HSE06 hybrid DFT gives TlAg2SrCl8 (space group P2/m) a maximum absolute site-projected moment within Ag spheres of 0.21 μ_B and a maximum absolute site-projected moment within Cl spheres of 0.14 μ_B.
r2SCAN meta-GGA predicts that trigonal Zr₄Sb₂AsP (space group P-3m1, no. 164) has a reflectance at 450 nm of 49 %, a reflectance at 550 nm of 46 %, a reflectance at 633 nm of 46 % and a reflectance at 650 nm of 47 %.
r2SCAN meta-GGA gives rock-salt AgF a N(EF) of 0.055 per eV per atom.
r2SCAN meta-GGA gives ZrPt2Zn (space group Fm-3m) a Pt–Zn nearest-neighbor distance of 2.78 angstrom and a Zr–Pt nearest-neighbor distance of 2.78 angstrom.
r2SCAN meta-GGA gives tetragonal Y₂Ir₄GaGe₃ (space group P-4m2, no. 115) a spectral width of the indefinite-permittivity range of 0.00 eV and an interband ε2 averaged over 800–2500 nm of 30.
r2SCAN+rVV10 gives SiTeS (space group P21/c) an elastic shear modulus of 6.9 GPa, an E of 17.8 GPa, a negative ratio of transverse to axial strain of 0.29, a ρ_calc of 3.57 g/cm3, a bulk modulus −V(∂P/∂V) of 13.8 GPa and an AU of 12.
r2SCAN meta-GGA predicts that monoclinic Mg₂Ir₂Ge (space group C2/c, no. 15) has an interband ε2 averaged over 800–2500 nm of 34.
r2SCAN meta-GGA gives orthorhombic HfGa₂ (space group Cmmm, no. 65) a mean Bader basin volume V_Bader of Hf of 15.2 Å3 and a mean Bader basin volume V_Bader of Ga of 18.2 Å3.
r2SCAN+rVV10 gives triclinic TaI₄ (space group P-1, no. 2) a mean Bader basin volume V_Bader of Ta of 15.0 Å3 and a mean Bader basin volume V_Bader of I of 44.1 Å3.
r2SCAN meta-GGA gives monoclinic HfTi₂Ni₃PdAs₄ (space group Pm, no. 6) (remark: metallic, and in good metals electrons carry most of the heat) a K/μ of 2.23, a speed of sound (longitudinal) of 5.30 km/s, a S-wave velocity VS of 2.81 km/s, an average sound velocity of 3.14 km/s, a ΘD of 375 K and a theoretical minimum κL of 0.98 W/(m K).
r2SCAN+rVV10 gives Ag2PbCdCl6 (space group R-3) a me* (∥ ab) of 0.56 m_0 and a me* along c of 0.83 m_0.
r2SCAN shifted to the HSE06 gap gives triclinic Ag₃CuS₂ (space group P1, no. 1) a refractive index at 589 nm in a direction 18° from the b axis of 2.85, a refractive index n for 589 nm light polarised normal to (001) of 3.02 and a n (λ = 589 nm, E at 34° to a) of 3.54.